Formula & Space group & Theory & B0 [GPa] \\
\hline
Sc5Na2S6 & R-3m, rhombohedral & r2SCAN+rVV10 & 55 \\